Relaxed structures from a DFT study of the reaction P(SiH3)3(g) + Cl* → P(SiH3)2* + SiH3Cl(g) (exchange with a surface group; the two bonds swap partners) at a surface Ge atom on Cl-covered Ge(001)-2×1

They can include metastable forms and reference structures, such as a clean host or a free molecule. Learned potentials proposed many of the starting structures, and made any amorphous part.

A slab (Cl16Ge112H41PSi3), relaxed in r2SCAN+rVV10 with the first 64 atoms held:
173
Lattice="16.001 0 0 0 16.001 0 0 0 30" pbc="T T F"
H 2 0.829 6
H 6 0.829 6
H 10.001 0.829 6
H 14.001 0.829 6
H 2 3.171 6
H 6 3.171 6
H 10.001 3.171 6
H 14.001 3.171 6
H 2 4.829 6
H 6 4.829 6
H 10.001 4.829 6
H 14.001 4.829 6
H 2 7.171 6
H 6 7.171 6
H 10.001 7.171 6
H 14.001 7.171 6
H 2 8.83 6
H 6 8.83 6
H 10.001 8.83 6
H 14.001 8.83 6
H 2 11.172 6
H 6 11.172 6
H 10.001 11.172 6
H 14.001 11.172 6
H 2 12.83 6
H 6 12.83 6
H 10.001 12.83 6
H 14.001 12.83 6
H 2 15.172 6
H 6 15.172 6
H 10.001 15.172 6
H 14.001 15.172 6
Ge 2 2 7
Ge 6 2 7
Ge 10.001 2 7
Ge 14.001 2 7
Ge 2 6 7
Ge 6 6 7
Ge 10.001 6 7
Ge 14.001 6 7
Ge 2 10.001 7
Ge 6 10.001 7
Ge 10.001 10.001 7
Ge 14.001 10.001 7
Ge 2 14.001 7
Ge 6 14.001 7
Ge 10.001 14.001 7
Ge 14.001 14.001 7
Ge 0 2 8.414
Ge 4 2 8.414
Ge 8.001 2 8.414
Ge 12.001 2 8.414
Ge 0 6 8.414
Ge 4 6 8.414
Ge 8.001 6 8.414
Ge 12.001 6 8.414
Ge 0 10.001 8.414
Ge 4 10.001 8.414
Ge 8.001 10.001 8.414
Ge 12.001 10.001 8.414
Ge 0 14.001 8.414
Ge 4 14.001 8.414
Ge 8.001 14.001 8.414
Ge 12.001 14.001 8.414
Ge 4.027 0 9.823
Ge 7.971 0 9.822
Ge 12.029 -0.001 9.822
Ge 15.975 0 9.823
Ge 4.026 4.001 9.826
Ge 7.97 4 9.821
Ge 12.03 4 9.821
Ge 15.974 4.002 9.826
Ge 4.026 8 9.825
Ge 7.97 8 9.822
Ge 12.031 7.999 9.822
Ge 15.975 8 9.826
Ge 4.026 12 9.825
Ge 7.968 12.003 9.819
Ge 12.033 12.002 9.818
Ge 15.975 12 9.824
Ge 10.001 12.011 11.141
Ge 2 0.001 11.162
Ge 2 4.004 11.166
Ge 10 3.996 11.151
Ge 2 8 11.168
Ge 10 7.997 11.152
Ge 2 11.997 11.167
Ge 10 15.999 11.154
Ge 5.999 0 11.31
Ge 14.002 0 11.31
Ge 6 4.003 11.314
Ge 14 4.003 11.314
Ge 6 8 11.313
Ge 14.001 7.999 11.313
Ge 5.999 11.999 11.311
Ge 14.002 11.999 11.311
Ge 2 2.001 12.54
Ge 10 1.997 12.526
Ge 1.999 6.002 12.549
Ge 10 5.993 12.525
Ge 2 9.998 12.55
Ge 10.001 10.012 12.502
Ge 2 14 12.538
Ge 10 14 12.531
Ge 5.999 2.001 12.767
Ge 14.001 2.001 12.767
Ge 6.005 6.003 12.777
Ge 13.995 6.003 12.777
Ge 6.002 9.999 12.77
Ge 13.998 9.998 12.77
Ge 5.998 14 12.766
Ge 14.001 14 12.766
Ge 0.088 2.001 14.083
Ge 3.911 2.001 14.084
Ge 8.094 2.002 14.07
Ge 11.906 2.002 14.071
Ge 0.083 6 14.093
Ge 3.915 6 14.093
Ge 8.108 6.001 14.078
Ge 11.891 6 14.08
Ge 0.083 9.998 14.092
Ge 3.917 9.999 14.094
Ge 8.112 10.003 14.052
Ge 11.889 10.002 14.054
Ge 0.089 13.999 14.082
Ge 3.91 14 14.083
Ge 8.09 14 14.074
Ge 11.91 13.999 14.074
Ge 0.739 -0.001 15.336
Ge 3.261 0 15.337
Ge 8.74 0 15.327
Ge 11.26 0 15.328
Ge 0.737 3.999 15.344
Ge 3.26 3.999 15.344
Ge 8.735 3.995 15.343
Ge 11.263 3.994 15.344
Ge 0.742 7.998 15.345
Ge 3.256 8 15.346
Ge 8.708 8.01 15.349
Ge 0.737 12 15.341
Ge 3.261 12.001 15.342
Ge 8.739 11.998 15.328
Ge 11.261 11.999 15.329
Ge 11.291 8.01 15.35
Cl 7.416 8.08 17.083
Cl 12.578 8.074 17.087
Cl 7.894 3.913 17.324
Cl 12.101 3.912 17.326
Cl 7.973 12.01 17.34
Cl 12.025 12.009 17.342
Cl 8.003 15.993 17.349
Cl 11.996 15.992 17.35
Cl -0.001 0 17.356
Cl 3.999 0 17.358
Cl 0.01 3.999 17.369
Cl 3.985 4.001 17.369
Cl 0.112 7.993 17.401
Cl 3.884 7.994 17.402
Cl 0.002 12.003 17.363
Cl 3.994 12.005 17.364
H 9.998 9.561 17.927
P 9.991 6.637 18.874
Si 10.004 8.865 19.24
H 12.956 6.446 19.659
H 7.036 6.578 19.71
H 8.798 9.287 19.996
H 11.223 9.279 19.98
Si 8.32 6.117 20.288
Si 11.659 6.085 20.279
H 8.29 4.642 20.448
H 11.607 4.619 20.5
H 8.502 6.738 21.625
H 11.539 6.771 21.591

A slab (Cl16Ge112H41PSi3), relaxed in r2SCAN+rVV10 with the first 64 atoms held:
173
Lattice="16.001 0 0 0 16.001 0 0 0 30" pbc="T T F"
H 2 0.829 6
H 6 0.829 6
H 10.001 0.829 6
H 14.001 0.829 6
H 2 3.171 6
H 6 3.171 6
H 10.001 3.171 6
H 14.001 3.171 6
H 2 4.829 6
H 6 4.829 6
H 10.001 4.829 6
H 14.001 4.829 6
H 2 7.171 6
H 6 7.171 6
H 10.001 7.171 6
H 14.001 7.171 6
H 2 8.83 6
H 6 8.83 6
H 10.001 8.83 6
H 14.001 8.83 6
H 2 11.172 6
H 6 11.172 6
H 10.001 11.172 6
H 14.001 11.172 6
H 2 12.83 6
H 6 12.83 6
H 10.001 12.83 6
H 14.001 12.83 6
H 2 15.172 6
H 6 15.172 6
H 10.001 15.172 6
H 14.001 15.172 6
Ge 2 2 7
Ge 6 2 7
Ge 10.001 2 7
Ge 14.001 2 7
Ge 2 6 7
Ge 6 6 7
Ge 10.001 6 7
Ge 14.001 6 7
Ge 2 10.001 7
Ge 6 10.001 7
Ge 10.001 10.001 7
Ge 14.001 10.001 7
Ge 2 14.001 7
Ge 6 14.001 7
Ge 10.001 14.001 7
Ge 14.001 14.001 7
Ge 0 2 8.414
Ge 4 2 8.414
Ge 8.001 2 8.414
Ge 12.001 2 8.414
Ge 0 6 8.414
Ge 4 6 8.414
Ge 8.001 6 8.414
Ge 12.001 6 8.414
Ge 0 10.001 8.414
Ge 4 10.001 8.414
Ge 8.001 10.001 8.414
Ge 12.001 10.001 8.414
Ge 0 14.001 8.414
Ge 4 14.001 8.414
Ge 8.001 14.001 8.414
Ge 12.001 14.001 8.414
Ge 4.027 0 9.823
Ge 7.972 0 9.822
Ge 12.029 -0.001 9.822
Ge 15.975 0 9.823
Ge 4.027 4.001 9.825
Ge 7.972 4.001 9.823
Ge 12.028 4 9.823
Ge 15.973 4.001 9.825
Ge 4.026 8 9.825
Ge 7.971 8 9.822
Ge 12.03 7.999 9.822
Ge 15.975 8 9.825
Ge 4.026 12 9.824
Ge 7.97 12.002 9.82
Ge 12.032 12.002 9.82
Ge 15.975 12 9.824
Ge 10.001 12.01 11.147
Ge 2 0 11.163
Ge 2 4.001 11.164
Ge 10 4 11.159
Ge 2 7.999 11.166
Ge 10.001 7.997 11.153
Ge 2 11.997 11.164
Ge 10.001 15.998 11.157
Ge 5.999 0 11.309
Ge 14.002 0 11.31
Ge 6.001 4.002 11.313
Ge 14 4.002 11.313
Ge 6 7.999 11.311
Ge 14.001 7.999 11.311
Ge 5.999 12 11.31
Ge 14.001 11.999 11.311
Ge 2 2.001 12.54
Ge 10.001 1.997 12.529
Ge 2 6 12.544
Ge 10 6 12.535
Ge 2.001 9.998 12.546
Ge 10.002 10.008 12.508
Ge 2 13.999 12.538
Ge 10.001 14 12.536
Ge 6 2 12.766
Ge 14.002 2 12.767
Ge 6.004 6.002 12.775
Ge 13.997 6.002 12.775
Ge 6.001 9.998 12.767
Ge 13.999 9.998 12.768
Ge 5.999 14 12.766
Ge 14.001 14 12.766
Ge 0.089 2.001 14.084
Ge 3.912 2.001 14.084
Ge 8.093 1.999 14.072
Ge 11.908 1.999 14.073
Ge 0.087 6 14.089
Ge 3.914 6.001 14.088
Ge 8.101 6.004 14.087
Ge 11.9 6.003 14.086
Ge 0.086 9.999 14.088
Ge 3.916 9.999 14.089
Ge 8.106 10.001 14.053
Ge 11.896 9.999 14.058
Ge 0.09 14 14.081
Ge 3.91 14 14.082
Ge 8.088 14 14.08
Ge 11.912 13.999 14.08
Ge 0.739 -0.001 15.336
Ge 3.26 0 15.337
Ge 8.74 0 15.334
Ge 11.261 0 15.334
Ge 0.74 3.999 15.343
Ge 3.261 4 15.342
Ge 8.737 3.994 15.338
Ge 11.263 3.994 15.339
Ge 0.742 7.999 15.342
Ge 3.259 8 15.343
Ge 8.718 8.015 15.349
Ge 0.739 12.001 15.34
Ge 3.261 12.001 15.34
Ge 8.741 11.994 15.327
Ge 11.259 11.995 15.328
Ge 11.277 8.011 15.351
Cl 7.623 8.112 17.202
Cl 12.361 8.091 17.213
Cl 7.931 3.939 17.331
Cl 12.075 3.939 17.331
Cl 3.998 -0.001 17.357
Cl 0.008 3.999 17.365
Cl 3.993 4 17.365
Cl 0.062 7.994 17.382
Cl 3.934 7.991 17.384
Cl 0.002 12.001 17.36
Cl 3.999 12.003 17.36
Cl 8.01 11.978 17.35
Cl 11.987 11.98 17.352
Cl -0.001 15.999 17.355
Cl 8.003 15.997 17.354
Cl 11.996 15.997 17.355
H 9.857 9.587 19.058
P 9.944 6.509 19.272
H 12.8 5.737 20.02
Si 10.309 8.59 20.06
H 7.068 7.043 20.154
H 7.678 4.706 20.304
H 11.763 8.77 20.304
Si 8.141 6.095 20.548
Si 11.455 5.526 20.609
H 11.164 4.071 20.668
H 9.581 8.826 21.334
H 11.444 6.075 21.99
H 8.416 6.257 21.999

A slab (Cl16Ge112H41PSi3), relaxed in r2SCAN+rVV10 with the first 64 atoms held:
173
Lattice="16.001 0 0 0 16.001 0 0 0 30" pbc="T T F"
H 2 0.829 6
H 6 0.829 6
H 10.001 0.829 6
H 14.001 0.829 6
H 2 3.171 6
H 6 3.171 6
H 10.001 3.171 6
H 14.001 3.171 6
H 2 4.829 6
H 6 4.829 6
H 10.001 4.829 6
H 14.001 4.829 6
H 2 7.171 6
H 6 7.171 6
H 10.001 7.171 6
H 14.001 7.171 6
H 2 8.83 6
H 6 8.83 6
H 10.001 8.83 6
H 14.001 8.83 6
H 2 11.172 6
H 6 11.172 6
H 10.001 11.172 6
H 14.001 11.172 6
H 2 12.83 6
H 6 12.83 6
H 10.001 12.83 6
H 14.001 12.83 6
H 2 15.172 6
H 6 15.172 6
H 10.001 15.172 6
H 14.001 15.172 6
Ge 2 2 7
Ge 6 2 7
Ge 10.001 2 7
Ge 14.001 2 7
Ge 2 6 7
Ge 6 6 7
Ge 10.001 6 7
Ge 14.001 6 7
Ge 2 10.001 7
Ge 6 10.001 7
Ge 10.001 10.001 7
Ge 14.001 10.001 7
Ge 2 14.001 7
Ge 6 14.001 7
Ge 10.001 14.001 7
Ge 14.001 14.001 7
Ge 0 2 8.414
Ge 4 2 8.414
Ge 8.001 2 8.414
Ge 12.001 2 8.414
Ge 0 6 8.414
Ge 4 6 8.414
Ge 8.001 6 8.414
Ge 12.001 6 8.414
Ge 0 10.001 8.414
Ge 4 10.001 8.414
Ge 8.001 10.001 8.414
Ge 12.001 10.001 8.414
Ge 0 14.001 8.414
Ge 4 14.001 8.414
Ge 8.001 14.001 8.414
Ge 12.001 14.001 8.414
Ge 4.027 0 9.823
Ge 7.97 0.001 9.82
Ge 12.029 0.001 9.821
Ge 15.974 0 9.822
Ge 4.027 4 9.823
Ge 7.971 4 9.821
Ge 12.029 3.999 9.822
Ge 15.974 4 9.822
Ge 4.028 8.001 9.824
Ge 7.974 8.002 9.824
Ge 12.028 8.001 9.823
Ge 15.974 8.001 9.824
Ge 4.028 12 9.824
Ge 7.973 12 9.823
Ge 12.029 12 9.823
Ge 15.974 12 9.823
Ge 2 -0.001 11.162
Ge 9.999 0.005 11.152
Ge 2 4.001 11.161
Ge 9.999 3.997 11.153
Ge 2.001 8.001 11.162
Ge 10.002 8.003 11.161
Ge 2.001 12.001 11.162
Ge 10.001 11.998 11.16
Ge 5.999 0 11.31
Ge 14.002 0 11.308
Ge 6 4 11.31
Ge 14.002 4 11.308
Ge 6.002 8.002 11.312
Ge 14.001 8.002 11.311
Ge 6.001 11.999 11.311
Ge 14.001 11.999 11.31
Ge 1.999 2 12.536
Ge 9.999 2.001 12.534
Ge 1.999 6.001 12.538
Ge 9.998 5.996 12.524
Ge 2.002 10.001 12.539
Ge 10.004 10.001 12.544
Ge 2 14 12.539
Ge 9.998 14.007 12.52
Ge 6 2 12.766
Ge 14.001 2 12.764
Ge 6.001 6.001 12.766
Ge 14.002 6 12.763
Ge 6.005 10.001 12.773
Ge 14 10.001 12.771
Ge 6 14 12.766
Ge 14.002 14.001 12.763
Ge 0.089 2 14.08
Ge 3.91 2 14.079
Ge 8.089 1.999 14.081
Ge 11.911 2 14.075
Ge 0.088 6.001 14.082
Ge 3.911 6.001 14.081
Ge 8.094 6 14.072
Ge 11.907 5.997 14.063
Ge 0.09 10.001 14.082
Ge 3.912 10.001 14.083
Ge 8.096 10 14.09
Ge 11.912 10 14.094
Ge 0.088 14 14.082
Ge 3.912 14 14.082
Ge 8.096 14.001 14.068
Ge 11.904 14.004 14.059
Ge 0.739 0 15.336
Ge 3.261 0.001 15.336
Ge 11.262 -0.001 15.327
Ge 0.739 4 15.336
Ge 3.261 4.001 15.335
Ge 8.743 4.001 15.332
Ge 11.263 4.001 15.329
Ge 0.739 8.001 15.339
Ge 3.261 8.001 15.338
Ge 8.741 7.993 15.341
Ge 11.268 7.986 15.335
Ge 0.739 12 15.339
Ge 3.26 12.001 15.339
Ge 8.738 12.008 15.341
Ge 11.27 12.016 15.336
Ge 8.742 15.998 15.332
Cl 12.001 0.005 17.347
Cl 12.001 3.996 17.349
Cl 7.94 7.941 17.337
Cl 12.096 7.902 17.318
Cl 7.878 12.064 17.313
Cl 12.143 12.126 17.301
Cl 0.001 -0.001 17.356
Cl 4.001 0.001 17.355
Cl 0 4.001 17.356
Cl 4.003 4 17.354
Cl 8.011 3.999 17.355
Cl 0.006 8.008 17.361
Cl 3.994 8.003 17.359
Cl 0.015 11.994 17.364
Cl 3.982 12.002 17.364
Cl 8.013 15.991 17.356
P 10.199 10.076 19.547
H 13.175 9.356 19.828
H 9.702 13.025 20.153
H 10.191 7.143 20.387
H 12.682 11.657 20.378
H 8.002 8.169 20.494
Si 12.217 10.254 20.521
H 7.77 11.626 20.573
Si 9.244 11.733 20.723
Si 9.444 8.363 20.786
H 12.192 9.904 21.965
H 9.612 8.576 22.247
H 9.583 11.697 22.17

A slab (Cl15Ge112H38PSi2), relaxed in r2SCAN+rVV10 with the first 64 atoms held:
168
Lattice="16.001 0 0 0 16.001 0 0 0 30" pbc="T T F"
H 2 0.829 6
H 6 0.829 6
H 10.001 0.829 6
H 14.001 0.829 6
H 2 3.171 6
H 6 3.171 6
H 10.001 3.171 6
H 14.001 3.171 6
H 2 4.829 6
H 6 4.829 6
H 10.001 4.829 6
H 14.001 4.829 6
H 2 7.171 6
H 6 7.171 6
H 10.001 7.171 6
H 14.001 7.171 6
H 2 8.83 6
H 6 8.83 6
H 10.001 8.83 6
H 14.001 8.83 6
H 2 11.172 6
H 6 11.172 6
H 10.001 11.172 6
H 14.001 11.172 6
H 2 12.83 6
H 6 12.83 6
H 10.001 12.83 6
H 14.001 12.83 6
H 2 15.172 6
H 6 15.172 6
H 10.001 15.172 6
H 14.001 15.172 6
Ge 2 2 7
Ge 6 2 7
Ge 10.001 2 7
Ge 14.001 2 7
Ge 2 6 7
Ge 6 6 7
Ge 10.001 6 7
Ge 14.001 6 7
Ge 2 10.001 7
Ge 6 10.001 7
Ge 10.001 10.001 7
Ge 14.001 10.001 7
Ge 2 14.001 7
Ge 6 14.001 7
Ge 10.001 14.001 7
Ge 14.001 14.001 7
Ge 0 2 8.414
Ge 4 2 8.414
Ge 8.001 2 8.414
Ge 12.001 2 8.414
Ge 0 6 8.414
Ge 4 6 8.414
Ge 8.001 6 8.414
Ge 12.001 6 8.414
Ge 0 10.001 8.414
Ge 4 10.001 8.414
Ge 8.001 10.001 8.414
Ge 12.001 10.001 8.414
Ge 0 14.001 8.414
Ge 4 14.001 8.414
Ge 8.001 14.001 8.414
Ge 12.001 14.001 8.414
Ge 4.025 0 9.821
Ge 7.97 -0.001 9.821
Ge 12.034 -0.001 9.816
Ge 15.975 0 9.824
Ge 4.035 4.003 9.829
Ge 7.966 4.003 9.827
Ge 12.015 4.001 9.82
Ge 15.98 3.998 9.818
Ge 4.032 7.999 9.828
Ge 7.971 8 9.83
Ge 12.018 7.998 9.824
Ge 15.976 8 9.824
Ge 4.035 11.998 9.826
Ge 7.966 12 9.824
Ge 12.026 12.004 9.811
Ge 15.984 12.003 9.818
Ge 10.006 -0.002 11.141
Ge 10 12.007 11.144
Ge 2.001 -0.001 11.164
Ge 2.006 3.999 11.161
Ge 9.989 4.015 11.167
Ge 2.003 8 11.165
Ge 9.995 7.998 11.176
Ge 2.01 11.999 11.163
Ge 5.995 -0.001 11.308
Ge 6.002 4.02 11.336
Ge 13.998 3.982 11.282
Ge 6 7.996 11.328
Ge 13.995 7.999 11.299
Ge 6 11.983 11.33
Ge 14.003 12.018 11.281
Ge 14.001 15.998 11.307
Ge 2.001 2 12.54
Ge 10.005 1.995 12.51
Ge 2.008 5.998 12.541
Ge 2.015 10 12.545
Ge 9.997 10.018 12.523
Ge 2.003 13.998 12.54
Ge 10.01 14.005 12.517
Ge 9.973 6.003 12.572
Ge 13.991 5.972 12.722
Ge 13.996 10.026 12.718
Ge 5.997 2.001 12.765
Ge 13.999 1.998 12.758
Ge 6.017 6.02 12.827
Ge 6.009 9.979 12.808
Ge 5.997 13.999 12.764
Ge 13.997 13.999 12.761
Ge 8.1 1.99 14.045
Ge 0.06 5.97 14.036
Ge 0.063 10.026 14.034
Ge 11.927 10.031 14.034
Ge 8.098 14 14.048
Ge 0.083 1.997 14.078
Ge 3.91 2 14.089
Ge 11.904 1.994 14.06
Ge 3.9 6.01 14.122
Ge 11.928 5.966 14.055
Ge 3.905 9.983 14.133
Ge 8.123 9.961 14.102
Ge 0.085 13.999 14.075
Ge 3.911 13.997 14.09
Ge 11.908 13.993 14.076
Ge 8.105 6.053 14.192
Ge 11.355 8.004 15.245
Ge 3.254 -0.001 15.34
Ge 0.724 3.999 15.332
Ge 3.244 3.997 15.346
Ge 8.727 3.971 15.33
Ge 11.266 3.98 15.341
Ge 0.611 7.998 15.257
Ge 3.109 7.992 15.349
Ge 0.723 11.996 15.331
Ge 8.721 12.005 15.314
Ge 11.246 11.997 15.338
Ge 0.733 15.998 15.333
Ge 8.739 15.995 15.314
Ge 11.258 15.997 15.32
Ge 3.244 12.001 15.351
Ge 8.875 8.053 15.462
H 5.916 9.276 16.665
H 6.145 6.905 17.156
Cl 12.211 8.046 17.236
Cl 7.836 3.765 17.288
Cl 12.125 3.903 17.316
Cl 15.83 8 17.259
Cl 15.969 11.981 17.345
Cl 7.891 12.168 17.3
Cl 7.991 15.988 17.331
Cl 11.993 15.995 17.343
Cl 3.983 0.002 17.364
Cl 3.959 4 17.378
Cl 15.995 4.017 17.355
Cl 3.949 12.004 17.387
Cl 11.985 11.99 17.359
Cl 15.993 15.997 17.353
Cl 3.373 7.958 17.5
Si 6.439 8.279 17.641
H 9.966 5.834 17.737
P 8.653 8.64 17.668
Si 9.34 6.753 18.713
H 5.905 8.507 19.001
H 8.174 6.104 19.359
H 10.326 7.149 19.742
